DFT results

Within LDA (VWN)+SOC, 2H-NbS2 [P63/mmc] (+2.4% biaxial strain in the (0001) plane, other dimensions held) is found to have a density of states within about 0.2 eV of the Fermi level of 1.004 states/eV per atom.

tetragonal Ti$_{2}$Pd [P4/nmm, #129] was studied in r2SCAN+D3(BJ)-ATM+SOC, where its density of states within about 0.2 eV of the Fermi level equals 1.190 states/eV per atom.

Within DFT-PBEsol, orthorhombic Hg$_{4}$Se$_{3}$S [Amm2, #38] (4 GPa) (remark: without LO-TO splitting) is found to have a highest zone-center phonon frequency of 282 cm⁻¹.

Within vdW-DF-cx, monoclinic K$_{2}$YInO$_{4}$ [P2/m, #10] is found to have a volume of 15.2 Å³ per atom.

monoclinic MoWS$_{2}$Se$_{2}$ [Cm, #8] was studied in rVV10, where its formation energy equals -0.73 eV per atom.

Within DFT (LDA), stannite Cu$_{2}$HgSnSe$_{4}$ (+3% [001]/[110] shear strain) is found to have an energy relative to the unstrained cell of 2.141 meV/atom and a shear stress of 0.970 GPa.

Within PET-OMat-S (machine-learned potential), tetragonal Pb$_{3}$Si$_{11}$ [I$\bar{4}$m2, #119] is found to have a bulk modulus of 63 GPa.

Within DFT-PBEsol, RbKSe [P42/mmc] is found to have a hole mass (harmonic mean over directions) of 2.263 m_e, a shear modulus (Hill average) of 7.37 GPa, a Young's modulus (Hill average) of 19.22 GPa, an elastic constant C11 of 26.09 GPa and an elastic constant C12 of 12.74 GPa.

orthorhombic SrCaN$_{12}$ [F222, #22] was studied in SevenNet-l3i5 (machine-learned potential), where its volume equals 14.6 Å³ per atom.

Within DFT-HSE06, Cd5S3Te2 [I-4m2] (-1.5% uniaxial strain along [001]) is found to have a lowest optical phonon at the zone centre (negative if imaginary) of 30.98 cm⁻¹.

Within vdW-DF3-opt1, rhombohedral tetraarsenic triselenide (As$_{4}$Se$_{3}$) [R$\bar{3}$m, #166] is found to have a volume of 22.4 Å³ per atom.

Within DFT-PBEsol, orthorhombic MgZn$_{2}$Se$_{3}$ [Cmc2$_{1}$, #36] is found to have a volume of 23.6 Å³ per atom.